Simulation summary

Calculations on cubic RuSi (Pm-3m, No. 221) (in compression along [111], other stresses relaxed) with DFT (r2SCAN) (remark: past the first instability in r2SCAN) yield a separation of the ruthenium–silicon neighbours most extended by the load at 12% applied compressive strain of 2.591 angstrom, a separation of the ruthenium–silicon neighbours most extended by the load at 14% applied compressive strain of 2.603 angstrom, a separation of the ruthenium–silicon neighbours most extended by the load at 16% applied compressive strain of 2.614 angstrom, a separation of the ruthenium–silicon neighbours most extended by the load at 18% applied compressive strain of 2.626 angstrom, a separation of the ruthenium–silicon neighbours most extended by the load at 20% applied compressive strain of 2.639 angstrom and a separation of the ruthenium–silicon neighbours most extended by the load at 22% applied compressive strain of 2.654 angstrom.